| Formula | Symmetry | System | experiment | Method | Result |
|---|---|---|---|---|---|
| wurtzite zinc monosulfide | - | - | band gap = 3.91 eV (2H, 2 K, gap at Gamma) | GW (G₀W₀@PBE) | calculated energy gap 3.38 eV |
| RuNiSi4 | R-3m | at 2 GPa | - | LAK | electronic DOS in a window of about ±0.2 eV centered on the Fermi energy 0.305 states/eV per atom |